formula  method  result
gaseous V(NHMe)4  PBE0-D3(BJ)  V-N distance (centre to ligand) 1.850 Å; intrinsic atomic orbital charge on the central V 1.33 e; Bader charge on the central V 1.98 e
gaseous V(NtBu)F3  PBE0-D3(BJ)  V-N distance (centre to ligand) 1.591 Å; V-F distance (centre to ligand) 1.736 Å; intrinsic atomic orbital charge on the central V 1.57 e; Bader charge on the central V 2.28 e